DFT results

With r2SCAN+rVV10, we obtain for the reaction SnH2* → Sn* + H2(g) (elimination from an adsorbed fragment; the group's H leaves with one of its own H atoms) bridging neighbouring atoms of two dimers in one row (Si and Si) on otherwise hydrogen-terminated Si(001)-2×1 surface (computational cell spanning 2.36 nm^2) (remark: not checked against measurements; includes a rearrangement after desorption) an energy change on desorption of the product molecule (adsorbed → gas) of -0.32 eV.

Calculations on the etch step (*O)3SiF + HF(g) + H2O(g) → (*O)2SiF2 + *OH + H2O(g) (HF breaking the Si-O back bond, with H2O as the proton's relay) on α-cristobalite SiO2(101) with 4.9 F per nm² (1.63 nm² cell) with HSE06-D3(BJ)//r2SCAN+rVV10 with a CCSD(T) cluster correction (remark: not checked against measurements; a better way to the gas may need less) yield an energy required to desorb the volatile reaction product of 0.54 eV.

Calculations on the reaction BH2* + H* → BH* + H2(g) (elimination from an adsorbed fragment; the group's H leaves with the other site's H) at the two atoms of one dimer (Ge-BH2 and Ge-H) on otherwise H-passivated Si(001)-2×1 surface (2.36 nm² simulation cell) with ωB97M-V//r2SCAN+rVV10 (remark: not checked against measurements; other bonds change too; the surface rearranged as it relaxed) yield an energy needed to release the adsorbed product into the gas phase of 0.03 eV.